NbSn2S4Se2 in Cm, sheet, 2 layers / PBE+D3(BJ) / average nearest-neighbor distance ⟨dNN⟩: 2.532 Å / z_max − z_min of the atomic positions: 9.070 Å / mean spacing of neighbouring layers: 5.876 Å